DFT results

Crystal  Space group  Case  Theory  Effective volume of one added copper atom [Å³]  Total magnetic moment of the cell with one extra Cu atom relative to the pristine cell [μB]
cubic ordered Mg0.25Hg0.75Te  P-43m, No. 215  interstitial copper  r2SCAN+rVV10  -6.5  0.00